Q: What does r2SCAN+U give for NaLi2CeBr6 [R3, No. 146]?
A: The site moments (Ce) is 1.01 μB.

Task: estimate the DFT-r2SCAN result for pentlandite-type Co8FeS8.
Answer: site moments (Co) 0.14 μB and site moments (Fe) -0.17 μB

Q: What does DFT-r2SCAN give for RbK3(O2)3 [R-3c, No. 167]?
A: The site moments (O) is 0.23 μB.

Q: What does DFT-r2SCAN give for CaNbF6 [C2/m, No. 12]?
A: The site moments (Nb) is 0.49 μB.

Task: estimate the DFT-r2SCAN result for EuMnOTe2 [C2/m, No. 12].
Answer: site moments (Eu) 6.45 μB and site moments (O) -0.04 μB

Task: estimate the DFT-r2SCAN result for Mo3Cr3C [Fd-3m, No. 227].
Answer: site moments (Mo) -0.11 μB

Q: What does DFT-r2SCAN give for TaFe4In [F-43m, No. 216]?
A: The site moments (Ta) is -0.88 μB, the site moments (Fe) is 2.45 μB and the site moments (In) is -0.07 μB.

Q: What does DFT-r2SCAN give for Ba2PtInO6 [Fm-3m, No. 225]?
A: The site moments (Pt) is 0.32 μB and the site moments (O) is 0.09 μB.

Task: estimate the DFT-r2SCAN result for MgCoNi [Imma, No. 74].
Answer: site moments (Mg) -0.06 μB, site moments (Co) 1.86 μB and site moments (Ni) 0.52 μB

Task: estimate the DFT-r2SCAN result for GdRu2B2 [Fddd].
Answer: site moments (Gd) 7.01 μB and site moments (Ru) -0.05 μB

Q: What does r2SCAN+U give for AmV2O5 [Pmmn, No. 59]?
A: The site moments (Am) is 5.78 μB and the site moments (V) is 0.96 μB.

Q: What does DFT-r2SCAN give for Pu(BH4)2 [R-3m]?
A: The site moments (Pu) is 5.02 μB.